DFT results

compound & case & functional & result \\
\hline
β-Si3N4(0001) with 6.0 Si-H and 6.0 NH per nm² & etch step (*N)2(*NH)SiH + HF(g) + H2O(g) → (*N)2(*NH)SiF + H2(g) + H2O(g) (HF replacing H, with H2O as the proton's relay), 1.50 nm² cell & r2SCAN+rVV10 & Si-F separation at the saddle point (bond formed in the reaction) 1.82 Å; O-H separation at the saddle point (bond formed in the reaction) 1.00 Å; H-H distance at the transition state (a bond that the reaction forms) 0.99 Å; r(F-H) at the TS, bond broken 1.56 Å; r(O-H) at the TS, bond broken 1.25 Å; r(Si-H) at the TS, bond broken 1.63 Å \\
(101) surface of α-cristobalite SiO$_2$ with 4.9 fluorine atoms per square nanometer & etch step (*O)2SiF2 + COF2(g) → (*O)SiF3 + *OCOF (COF2 breaking the Si-O back bond; once the site has reacted with 1 HF), 1.63 nm² slab model & r2SCAN+rVV10 & Si-F distance at the transition state (a bond that the reaction forms) 1.81 Å; O-C distance at the transition state (a bond that the reaction forms) 1.72 Å; scissile F–C bond length in the transition structure 1.67 Å; scissile Si–O bond length in the transition structure 1.79 Å; transition-state imaginary frequency ν‡ (lower limit) 288 cm^-1 \\